First-principles data

Calculations on Si on C's site near the interface of nitrided SiO2 on the polar faces of 4H-SiC (0.4 Å into the 4H-SiC from interface 2, the C face, (000-1), of 4H-SiC against nitrided SiO2, at a site bonded to 1 O + 3 Si) with HISS (remark: one site in one model; a charge may be bound only by the small cell; the same calculation in HSE06 missed its lab check) yield an effective correlation energy U_eff at charge state 0 of 3.96 eV and an effective correlation energy U_eff at charge state -1 of 0.31 eV.